Computed values

Gd$_2$GeWO$_8$ (space group I$\bar{4}$) was studied in r²SCAN shifted to the HSE06 gap, where its threshold energy for direct absorption of 1 per micrometer equals 4.82 eV, its calculated blueshift of the absorption onset from the bandgap equals 0.23 eV, its threshold energy for direct absorption of 10 per micrometer equals 4.89 eV, its 589 nm absorption coefficient due to k-conserving transitions equals 0.00 per μm and its limiting efficiency of a 0.5-micrometre-thick solar cell based on the direct absorption spectrum equals 0.0 %.

Ti$_2$V$_4$Si$_3$C$_3$ (space group C2/c) was studied in r²SCAN, where its real part of the dielectric function at 633 nm equals 5.3 and its ε″(633 nm) equals 17.

Within r²SCAN, Y2AuZn2 (space group C2/m) is found to have a first-neighbor distance r(Zn–Zn) of 2.51 angstrom, a minimum Au–Zn interatomic distance of 2.60 angstrom, a minimum Y–Zn interatomic distance of 2.96 angstrom and a minimum Y–Au interatomic distance of 3.02 angstrom.

LaCoSn$_5$ (space group P4/mmm) was studied in r²SCAN, where its 5d-projected local density of states at the Fermi level per eV per lanthanum atom equals 0.33, its 4f-projected local density of states at the Fermi level per eV per lanthanum atom equals 0.13, its 3d-projected local density of states at the Fermi level per eV per cobalt atom equals 0.64, its 5s-projected local density of states at the Fermi level per eV per tin atom equals 0.069 and its 5p-projected local density of states at the Fermi level per eV per tin atom equals 0.26.

Ba$_3$TmRu$_2$O$_9$ (space group P6$_3$/mmc) was studied in r²SCAN, where its effective mass of electrons in the (001) plane equals 6.6 mₑ.

CuInO(PO4) (space group Pnma) was studied in r²SCAN, where its occupation n_3d per Cu atom equals 9.2, its VBM-referenced center of mass of the occupied Cu 3d partial DOS equals -1.89 eV, its occupation n_5s per In atom equals 0.5, its VBM-referenced center of mass of the occupied In 5s partial DOS equals -6.37 eV, its occupation n_5p per In atom equals 0.7 and its VBM-referenced center of mass of the occupied In 5p partial DOS equals -4.96 eV.

CsNaGa$_2$Cl$_8$ (space group R$\bar{3}$) was studied in r²SCAN+rVV10, where its valence-band separation E$_{v1}$ − E$_{v2}$ equals 0.00 eV.

Within r²SCAN+rVV10, K$_2$CeSb$_2$S$_6$ (space group C2/m) is found to have a V$_{zz}$ at the K nucleus of -1.64 ×10²¹ V/m², a K quadrupolar asymmetry parameter η$_Q$ of 0.28, a magnitude of C$_Q$(K) of 2.39 MHz, a highest K NQR frequency of 1.21 MHz, a V$_{zz}$ at the Sb nucleus of 2.40 ×10²¹ V/m² and a Sb quadrupolar asymmetry parameter η$_Q$ of 0.70.

YSc2Pd4Ga (space group R-3m) was studied in r²SCAN, where its ρλ product along the least favorable axis equals 16.9 ×10⁻¹⁶ Ω m².

Within r²SCAN+rVV10, In$_3$SbTe$_2$ (IST) (space group I4/mmm) (remark: metallic, and in good metals electrons carry most of the heat) is found to have a K/G of 2.03, a longitudinal elastic wave velocity (v$_l$) of 3.59 km/s, a transverse sound velocity of 1.95 km/s, a mean acoustic wave velocity of 2.18 km/s, a Debye temperature θ$_D$ of 212 K and a lower limit of lattice thermal conductivity of 0.44 W m-1 K-1.

NpCo2B6 (space group Immm) was studied in r²SCAN, where its avg. Bader charge (Np) equals 1.58 e, its avg. Bader charge (Co) equals 0.27 e and its avg. Bader charge (B) equals -0.35 e.

TlBiMg$_2$O$_6$ (space group R3) was studied in r²SCAN, where its effective mass of electrons in the (001) plane equals 0.31 mₑ and its conduction-band effective mass along c equals 0.34 mₑ.

Within r²SCAN, CaSc4Zn5 (space group P4/mmm) is found to have a ρλ product along the least favorable axis of 24.6 ×10⁻¹⁶ Ω m².

Co$_5$AlO$_8$ (space group R$\bar{3}$m) was studied in HSE06, where its max abs(m) in Co atomic spheres equals 2.48 Bohr magnetons.

Within r²SCAN, ZrTiN (space group Pmmn) (remark: metallic, and in good metals electrons carry most of the heat) is found to have an electronic thermal conductivity LσT at room temperature (Wiedemann–Franz) of 18 W m-1 K-1, a K/G of 1.73, a longitudinal elastic wave velocity (v$_l$) of 6.98 km/s, a transverse sound velocity of 3.99 km/s, a mean acoustic wave velocity of 4.43 km/s, a Debye temperature θ$_D$ of 542 K and a lower limit of lattice thermal conductivity of 1.4 W m-1 K-1.

Sc$_6$Co$_5$Cu (space group Immm) was studied in r²SCAN, where its elastic constant C$_{44}$ equals 60.4 GPa, its elastic constant C$_{55}$ equals 64.0 GPa and its elastic constant C$_{66}$ equals 59.9 GPa.